Calculated properties

LAK on r2SCAN geometries run on amorphous InGaZnO4 (cooled at 3 K/ps), In atom (bonded to 4 O; to 5 O without the defect; 3.42 Å from the defect) at an O vacancy holding two H (charge 0; as two H on metals; the missing O was bonded to 1 In, 1 Ga and 2 Zn; nearest metals Ga at 1.9 Å, Zn at 2.2 Å, In at 2.4 Å, Zn at 2.5 Å and Ga at 3.5 Å) (remark: such values missed their lab check, which had only other elements; a learned potential made the glass) finished: ¹¹⁵In NQCC (C_Q) = 178 MHz
RPBE//rev-vdW-DF2 run on CH3CH2CH2* → CH3CHCH2* + H* on the Al-terminated Al3Ta(110) surface (remark: not checked against measurements) finished: reaction energy with each species adsorbed separately = 0.89 eV
r2SCAN ΔSCF run on In-Zn-O in the amorphous phase (In:Zn at. ratio 1:3), O atom (of those within 4 Å) whose 1s level changes most at an O vacancy holding one H (charge -1; with two electrons trapped on metals) (remark: not checked against measurements; a learned potential made the glass; without the cell's charged background, about 0.2 eV higher per unit of positive charge; most sites may ionize in a larger cell; some sites include a lasting rearrangement of the glass; most sites are probably less stable than at charge +1) finished: mean shift in O 1s core-electron binding energy (ΔCEBE) across 9 sites, measured from the oxygen average in the defect-free film = -0.39 eV, O 1s core-level binding energy shift relative to the O average in the defect-free film (minimum over 9 sites) = -1.17 eV, O 1s core-level shift (CLS) from the mean O 1s BE of the defect-free film, maximum across 9 sites = 0.77 eV
harmonic transition-state theory on optB88-vdW//rev-vdW-DF2 run on reaction Ta(N(CH3)2)2N* → Ta(N(CH3)2)N* + N(CH3)2* on N-terminated ε-TaN(10-11) (remark: the same calculation in rev-vdW-DF2 missed its lab check on barriers) finished: log10(k1/s⁻¹), forward step, T = 200 °C = 2.8, log10(k1/s⁻¹), forward step, T = 300 °C = 4.6, log10(k1/s⁻¹), forward step, T = 400 °C = 5.9, log10 of the reverse rate constant in s⁻¹ at 300 °C, per site at unit coverages = 7.4
HSE06-D3(BJ)//r2SCAN+rVV10 run on otherwise H-covered 4H-SiC(0001) with bilayer steps, reaction F* + H* → HF(g) (recombinative desorption) at two neighbouring atoms of a step's edge (C-F and C-H), 2.62 nm² cell (remark: not checked against measurements; its electronic state is in doubt; other bonds change too; the surface rearranged as it relaxed) finished: reaction energy to the adsorbed products, before desorption = 2.46 eV, ΔE_des of the gaseous product = 0.20 eV
PBE0-D3(BJ)//ωB97X-D3(BJ) run on gaseous RuMeF, name: fluoro(methyl)ruthenium (remark: not checked against measurements) finished: vertical IE = 9.29 eV, AIE = 8.39 eV, E(neutral) − E(anion) with both at the neutral equilibrium geometry = 1.54 eV
PBEsol + Landauer transport run on the (10-12)[1-210] symmetric tilt grain boundary in hcp Ru (remark: the same calculation in r2SCAN missed its lab check) finished: resistance–area product (RA) = 0.543 fΩ m², R̄ = 48.5 %, Landauer conductance divided by cross-sectional area = 0.8933 ×10¹⁵ S/m²
ωB97X-D3(BJ) run on gaseous AuF⁺, doublet, cation of: gold monofluoride finished: Hirshfeld partial charge on gold = 1.13 e, Hirshfeld partial charge on fluorine = -0.13 e, spin population (Hirshfeld) of the gold atom = 0.67, spin population (Hirshfeld) of the fluorine atom = 0.33
r2SCAN on r2SCAN+rVV10 geometries run on Y in place of Al at the 180° domain wall on (21-30) in wurtzite AlN, an IDB* with a kink every 2½ cells, whose step moves those kinks, at -2% biaxial strain across the polar axis, charge 0, one defect per 81 Å² of wall (remark: not checked against measurements) finished: absolute difference in defect energy between the two domains = 0.000 eV
HSE06-D3(BJ)//r2SCAN+rVV10 with a ωB97M-V cluster correction run on slab of Si(111) whose top-layer atoms are each capped with one H, etch step (*Si)SiI3 + HF(g) + H2O(g) → *SiH + H2O(g) + SiI3F(g) (HF breaking the last Si-Si back bond, with H2O as the proton's relay), 1.15 nm² cell (remark: not checked against measurements) finished: co-adsorption energy of the two reactant molecules (negative if bound) = -0.72 eV, energy of reaction for infinitely separated reactants and products = -0.64 eV, ΔE (separated reactants → adsorbed products) = -1.30 eV, energy change on desorption of both gaseous product molecules = 0.67 eV
rev-vdW-DF2 with HSE06 band edges run on alpha-Si3N4, chromium in an interstitial position, with the pure elements as reservoirs (remark: a lower state may be missing; not checked against measurements) finished: formation energy with the Fermi level at midgap = 3.25 eV, preferred defect charge q with the electron chemical potential at mid-gap = 1 e
r2SCAN+rVV10 run on wurtzite AlN with 33.3% Gd on the cation sublattice, (0001) film at +1% biaxial strain, one quasi-random Al32Gd16N48 cell finished: crystal density = 5.455 g/cm3, effective polar optical phonon frequency in the plane normal to c = 516 cm^-1, effective polar phonon frequency along c = 427 cm^-1
ωB97M-V/SMD//B3LYP-D4 run on Si(OSiH3)3-OH cluster model of SiO2 at the second transition state of silicon–oxygen bond scission by HF2⁻ in aqueous medium, 3 further explicit waters, etchant at 1 mol/L, associative path; at this point: 2 H transfers finished: bond order (Wiberg) of the Si–O linkage to the departing fragment = 0.53, intrinsic atomic orbital (IAO) charge on the Si center = 1.89 e, leaving-oxygen IAO charge = -0.81 e
r2SCAN-D4//ωB97X-D3(BJ) run on gas-phase abstraction Rh(EtCp)(chd) + H → Rh(cyclo[C(CHCH3)CHCHCHCH])(chd) + H2, chd: 1,3-cyclohexadiene (remark: the same calculation in ωB97M-V missed its lab check on activation energies) finished: activation enthalpy at 298 K relative to the separated reactants on the doublet surface = -17.5 kJ/mol
DFT-HSE06 run on amorphous Al2O3 on amorphous SiO2, O atom (bonded to 1 H at 0.98 Å, 1 Si at 1.67 Å and 1 Al at 1.95 Å; bonded to the added H; 1.0 Å into the amorphous Al2O3 from the interface) at an O vacancy with added H (charge +3; 1.9 Å into the amorphous Al2O3 from the interface) in a stack (remark: one small model of the interface; includes a wider rearrangement of the stack; atoms move off their sites; the passivant doesn't stay bonded at the defect) finished: ground-state IAO charge of O = -0.74 e
collision-limit rate theory on CCSD(T)//ωB97X-D3(BJ) run on vapor-phase ligand metathesis of Nb(CH3)3Cl2 with AlH3 giving NbH(CH3)3Cl and AlH2Cl (remark: not checked against measurements; no saddle was found, and the real rate may be far lower) finished: log10 of an upper bound on the high-pressure-limit rate coefficient in cm³ molecule⁻¹ s⁻¹ at 100 °C = -9.5, log10 of an upper bound on the high-pressure-limit rate coefficient in cm³ molecule⁻¹ s⁻¹ at 200 °C = -9.4, log10 of an upper bound on the high-pressure-limit rate coefficient in cm³ molecule⁻¹ s⁻¹ at 300 °C = -9.3, log10 of an upper bound on the high-pressure-limit rate coefficient in cm³ molecule⁻¹ s⁻¹ at 400 °C = -9.3
DFT-r2SCAN run on c-BP, silicon incorporated on the phosphorus sublattice, charge -1 finished: diagonal element of the isotropic on-site force-constant matrix of Si = 21.5 eV/Å²
CCSD(T)//ωB97X-D3(BJ) run on the gas-phase dissociative electron attachment e⁻ + Sn(SH) → Sn + SH⁻ (remark: not checked against measurements; an atom's spin-orbit lowering may be too small) finished: thermochemical threshold at 0 K = 0.68 eV
r2SCAN ΔSCF on r2SCAN+rVV10 geometries run on clean TiN(100) slab, I atom (bonded to Ti of the surface; one of 2 alike) of intact adsorbed SiH2I2, coverage 0.86 per nm² (remark: not checked against measurements; partly dissociated, with a bond stretched by over 18%) finished: ΔBE(I 3d5/2) vs. I bonded to Si in SiH2I2(g) (adsorbate-free surface work function Φ added) = -4.52 eV, initial-state I 3d5/2 chemical shift referenced to Si-bonded I in the free SiH2I2 molecule, after adding the surface's pre-adsorption work function = -2.28 eV, final-state component ΔE_final of the I 3d5/2 shift from I bonded to Si in SiH2I2 gas, after addition of the work function of the surface without adsorbate = -2.24 eV
HSE06-D3(BJ)//r2SCAN+rVV10 run on a-SiO2 with 4.1 OH/nm², etch step (*O)SiF3 + HCl(g) → *OH + SiClF3(g) (HCl breaking the last Si-O back bond; once the site has reacted with 2 HF), at a site where one Si atom starts bonded to F at 1.57, F at 1.57, F at 1.57, O at 1.59 Å, 1.45 nm² cell (remark: r2SCAN+rVV10 missed its lab check on barriers; one patch of a glass that a learned potential made; one site of one small amorphous model; the surface is metastable, as it has a lower form) finished: Ea from the adsorbed state = 1.55 eV, energy of the transition state relative to the isolated reactants = 0.96 eV, ETS − E_products(ads) = 0.66 eV
PW6B95-D3(BJ)//ωB97X-D3(BJ) run on gas-phase oxidative addition Ir(C2H4)(acac) + H2O → IrH(C2H4)(acac)(OH), acac: acetylacetonate (remark: the same calculation in ωB97M-V missed its lab check on activation energies) finished: singlet TS enthalpy relative to isolated reactants (T = 298 K) = -42.2 kJ/mol
DFT-r2SCAN run on amorphous phase of In-Ga-Zn-O with 4:2:3 cation stoichiometry, O atom (neighbours Ga at 1.84 Å (which has 4 O), Ga at 1.86 Å (4 O), Ga at 1.94 Å (5 O)), defect-free, quenched sample 4 (remark: not checked against measurements; a learned potential made the glass) finished: initial-state ΔBE(O 1s) vs. the O mean in the defect-free film = 0.34 eV
B3LYP-D4/C-PCM run on transition state in the aqueous cleavage of the Si-Si bond of Si(SiH3)2(OH)-SiH3 (a cluster model of silicon) by water, 2 further explicit waters, in pure water, direct path with no adduct; at this point: Si-O forms, Si-Si breaks and 4 H transfers finished: Si–Si(leaving group) distance = 3.760 Å, imaginary-mode frequency νi (magnitude) = 43 cm^-1, d(Si–O) of the forming bond = 1.689 Å, angle between the forming bond and the leaving-group bond = 165 deg
a collision-limit estimate on r2SCAN-D4//PBE0-D3(BJ) run on the gas-phase reaction HfCp2Cl2 → HfCpCl2 + Cp (remark: not checked against measurements) finished: log10 of the upper limit to the high-pressure-limit rate constant (s⁻¹) at 200 °C = -18.4, log10 of the upper limit to the high-pressure-limit rate constant (s⁻¹) at 300 °C = -11.6, log10 of the upper limit to the high-pressure-limit rate constant (s⁻¹) at 400 °C = -6.9
DFT-HSE06 run on sapphire (Al2O3), aluminum monovacancy next to nitrogen incorporated on the oxygen sublattice, charge -3, spin 1/2, about C1 symmetry, nucleus: N with 3 Al at 1.82 to 1.89 Å, part of the defect and with the most spin finished: integrated p spin density inside the atomic PAW sphere = 0.548 electrons
DFT-r2SCAN run on the Σ3 (11-1)/(-1-15)[1-10] asymmetric tilt grain boundary in bcc W finished: radius of the largest sphere that contains no nucleus = 2.14 Å
ωB97M-V/SMD//B3LYP-D4 run on the aqueous cleavage of the Ge-Ge bond of GeH2(GeH3)-GeH3 (a cluster model of germanium) by NH2O⁻, 3 further explicit waters, etchant at 1 mol/L, direct path with no adduct (remark: this method missed its lab check; the change with temperature is unreliable; ωB97M-V's barriers for Ge and SiGe are far above those from measured etch rates) finished: Gibbs free energy of activation ΔG‡ at 80 °C for the greatest climb from the reactants or any previously reached minimum = 125.8 kJ/mol, log₁₀(k_TST/s⁻¹) per bond (80 °C, [etchant] = 1 M) = -5.7
DFT-PBEsol run on polar orthorhombic (Pca21) HfO2 with Ni on 9.38% of the cation sites and compensating vacancies on 4.69% of the O sites, stress-free, one quasi-random Hf29Ni3O61 cell, uniform polarization reversal with oxygen crossing the cation planes, through Pbcm (remark: not checked against measurements) finished: transition-state energy for polarization switching, relative to the initial polar state = 154.6 meV per formula unit, ΔE between final and initial polarization states, E_final − E_initial, with dopants kept on their original sites = 41.0 meV per formula unit, half the switched polarization along c = 71.2 μC/cm²
PBEsol ΔSCF on HSE06 geometries run on polar-face SiO2/4H-SiC interface model 3, O atom (bonded to 2 Si at 1.61 to 1.66 Å with an angle of 145°; 3.6 Å from the defect's centre; 1.6 Å into the amorphous SiO2 from the interface at the C face (000-1) of 4H-SiC) at interstitial C (charge 0; 0.4 Å into the amorphous SiO2 from the interface at the C face (000-1) of 4H-SiC) in a stack (remark: atoms' shifts narrowly missed their lab check; one small model of the interface; a lower structure may be missing) finished: O 1s CLS vs. the same atom with the defect absent = -0.67 eV, O 1s chemical shift due to initial-state effects, relative to the same atom in the defect-free system = -0.51 eV, final-state contribution to the O 1s core-level shift relative to the same atom without the defect = -0.16 eV
r2SCAN+rVV10 run on epitaxial Rh strained to the in-plane lattice of Pd(100) (remark: this method missed its lab check on wetting; the program warned about an electronic state; the slab's magnetism may be an artefact) finished: per-atom energy of added monolayer 2 with the unstrained bulk metal as zero = 0.00 eV, per-atom energy of added monolayer 3 with the unstrained bulk metal as zero = 0.04 eV
harmonic transition-state theory on optB88-vdW//rev-vdW-DF2 run on H-transfer step from adsorbed CH2CHO to the Ir(111) surface, CH2CHO* → CH2CO* + H* (remark: the same calculation in rev-vdW-DF2 missed its lab check on barriers) finished: log10(k1/s⁻¹), forward step, T = 200 °C = 11.1, log10(k1/s⁻¹), forward step, T = 300 °C = 11.4, log10(k1/s⁻¹), forward step, T = 400 °C = 11.6, log10 of the reverse rate constant in s⁻¹ at 300 °C, per site at unit coverages = 8.0
rev-vdW-DF2 run on Al(pentane-2,4-dionato)I2 adsorbate on RhAl(110) with mixed Al/Rh termination, acac: acetylacetonate (remark: an adsorbate has partly split; some starts fell apart, so it may be short-lived) finished: change in zero-point energy upon adsorption = 0.01 eV, net QTAIM charge on the adsorbate = 0.57 e, change in work function due to adsorption of one adsorbate per 1.77 nm² = -1.20 eV, ω_max of the adsorbate (harmonic) = 3126 cm^-1